{"formula": "monoclinic zirconium(IV) oxide", "sg": "P21/c", "case": "scandium dopant on a zirconium site paired with a chlorine dopant on an oxygen site (Sc_Zr–Cl_O), charge +1, spin 1/2, on the O site with 3 Zr at a mean 2.09 Å, about C1 symmetry, nucleus: Zr with 6 O at 2.03 to 2.28 Å and 1 Cl at 2.54 Å, 4.92 Å from the atom with the most spin", "xc": "HSE06", "remark": "this charge is never the stable one; the isotropic part is numerically unsure by about 3 MHz; the isotropic part lacks core polarization", "isotropic component of the ⁹¹Zr hyperfine tensor [MHz]": -10.3}
{"formula": "monoclinic HfO2", "sg": "P21/c", "case": "Ca on Hf's site next to Zr on Hf's site, charge -1, spin 1/2, about C1 symmetry, nucleus: O with 2 Hf at 2.04 to 2.12 Å, 1 O at 2.13 Å and 1 Ca at 2.36 Å, with the most spin", "xc": "r2SCAN on HSE06 geometries", "remark": "this charge is never the stable one; in a test radical the isotropic part was over 25% off the all-electron value", "isotropic hyperfine parameter a for ¹⁷O [MHz]": -78.1, "axial component of the ¹⁷O hyperfine tensor, (A∥ − A_iso)/2 [MHz]": -92.2}
{"formula": "splitting of surface-bound Si2Cl6 into adsorbed SiCl2SiCl3 and one chlorine adatom on the silicon-terminated (112) face of tetragonal MoSi2 precovered with 4.8 bromine atoms per square nanometer", "case": "supercell area of 1.24 nm²", "xc": "optB88-vdW//rev-vdW-DF2", "remark": "the same calculation in rev-vdW-DF2 missed its lab check on clean surfaces' barriers; the surface itself rearranges; the layer rearranges into a higher form than its reference, and a lower one may exist; the saddle is mainly another motion than the bond's breaking; the clean surface's value is doubtful", "ΔE_TS relative to the clean surface (gas-phase reference for both) [eV]": 1.47}
{"formula": "amorphous ternary oxide containing gallium and zinc in a mole ratio of 1 to 5", "case": "O atom (bonded to 4 Zn; 3.60 Å from the defect) at interstitial H (charge -1; as a hydroxyl; nearest metals Zn at 2.5 Å, Zn at 2.5 Å, Zn at 2.6 Å, Zn at 2.6 Å and Zn at 2.9 Å)", "xc": "HSE06 on r2SCAN geometries", "remark": "such values missed their lab check; a learned potential made the glass; it may ionize in a larger cell; metals trap two of the electrons, and in HSE06 such forms are almost never as stable as charge +1; includes a lasting rearrangement of the glass", "¹⁷O C_Q [MHz]": -2.42}
{"formula": "aqueous-phase scission of the Si-C linkage by OH⁻ in the Si(CH3)(OH)2-CH3 cluster representing an organosilicate low-κ dielectric", "case": "3 additional explicit water molecules, 1 M etchant, associative mechanism", "xc": "PBE0-D3(BJ)/SMD//B3LYP-D4", "remark": "this method missed its lab check; the change with temperature is unreliable; B3LYP-D4 and ωB97M-V disagree, so the saddle may be misplaced", "log₁₀(k_TST/s⁻¹) per bond (80 °C, [etchant] = 1 M)": -9.1}
{"formula": "α-quartz silicon(IV) oxide", "sg": "P3221", "case": "zirconium dopant on a silicon site paired with a boron dopant on a silicon site (Zr_Si–B_Si), charge 0, spin 1/2, about C1 symmetry, nucleus: Si with 4 O at 1.60 to 1.62 Å, 3.32 Å from the atom with the most spin", "xc": "HSE06", "remark": "the isotropic part lacks core polarization", "Fermi-contact hyperfine coupling a for silicon-29 [MHz]": 0.58, "anisotropic ²⁹Si hyperfine constant b (A∥ = a + 2b) [MHz]": -0.32}
{"formula": "hydroxylated wurtzite ZnO(0001) surface with 5.6 OH per nm² in bridge sites", "case": "surface O atom (bonded to H and 2 Zn; accepting an H bond from O; 0.2 Å above the adsorbate-free surface's top heavy atom; one of 2 alike) beside intact adsorbed SiMe2(NMe2)2, adsorbed at a surface density of 0.92 × 10¹⁴ per cm²", "xc": "HSE06 ΔSCF on r2SCAN+rVV10 geometries", "remark": "its lab check passed, but had no case like this; the slab has an unscreened polarization field; the slab's own field lowers the top's lines by roughly 0.2 eV against the substrate's; a bond of the surface opens", "O 1s core-level binding energy (CLBE, from the surface's pre-adsorption vacuum level, aligned to one measured peak) [eV]": 534.25, "O 1s BE shift from the substrate signal [eV]": 1.13}
{"formula": "elemental silicon", "sg": "Fd-3m", "case": "Ag interstitial at the perfect screw (0°) dislocation, Burgers vector 1/2⟨110⟩, line along ⟨110⟩, core structure: glide set, reconstructed with a double period, one defect per 15.4 Å of line", "xc": "HSE06 on r2SCAN geometries", "remark": "not checked against measurements", "most stable charge state at the dislocation core with the Fermi level at mid-gap [e]": 1, "equilibrium charge state q in the bulk for E_F = E_VBM + E_g/2 [e]": 1}
{"formula": "H-passivated Ge(111) surface with one H bonded to each top-layer Ge", "case": "band of the symmetric Hf-N stretch of N bonded to two C and Hf (mixed with the rock of CH3 bonded to N; symmetric N-C stretch of CH3 bonded to N; one mode per cell) at the reacting site after the step Ge-H* + Hf(NMe2)4 → Ge-Hf(NMe2)3* + HNMe2, 1.2 nm² surface cell", "xc": "r2SCAN+rVV10", "remark": "the product may have lower forms", "harmonic normal-mode frequency [cm^-1]": 538, "harmonic vibrational frequency upon H-to-D isotopic substitution [cm^-1]": 476}
{"formula": "cobalt disilicide", "sg": "Fm-3m", "case": "Pd randomly substituted for Co, 9% of Co sites, equivalent to 2.9 per 100 total lattice sites", "xc": "PBEsol", "typical Pd–Pd nearest-neighbor distance [Å]": 3.83, "typical d_NN(Pd→Co) [Å]": 3.77, "typical d_NN(Pd→Si) [Å]": 2.42, "typical Co–Co nearest-neighbor distance [Å]": 3.75, "typical d_NN(Co→Si) [Å]": 2.28, "typical Si–Si nearest-neighbor distance [Å]": 2.60}
{"formula": "hydroxylated anatase TiO2(001) at a terminal OH coverage of 4.7 nm⁻²", "case": "surface O atom (bonded to Ti; accepting an H bond from N, accepting an H bond from O; 0.2 Å below the adsorbate-free surface's top heavy atom) beside the adsorbed product of the step (O)2Ti(NMe2)2* + H2O → (O)2Ti(NMe2)(OH)* + HNMe2 (earlier: Ti(NMe2)4 binds at O-H and loses NMe2 as HNMe2, then the grafted group loses NMe2 as HNMe2 to another O-H), adsorbed at a surface density of 0.78 × 10¹⁴ per cm²", "xc": "PBEsol ΔSCF on r2SCAN+rVV10 geometries", "remark": "its lab check passed, but had no case like this; the real surface's full reconstruction is left out; one NMe2 had taken a further hydrogen beforehand, which the equation doesn't show; the product may have lower forms", "O 1s core-level binding energy (CLBE, from the surface's pre-adsorption vacuum level, aligned to one measured peak) [eV]": 535.20, "O 1s BE shift from the substrate signal [eV]": -0.49}
{"formula": "a shorted capacitor of polar (Pca21) HfO2 (111) between Ru(0001) electrodes", "case": "6 cation planes thick, hcp Ru strained to fit the film, abrupt single-domain model, polarization counted from cubic fluorite, with 1 O removed for each outermost cation at its top interface", "xc": "TASK on r2SCAN+rVV10 geometries", "remark": "not checked against measurements; such voltages were far off in lab checks, mostly with the wrong sign", "built-in voltage (Φ_Bn,top − Φ_Bn,bottom)/q at D = 0 [V]": -0.51}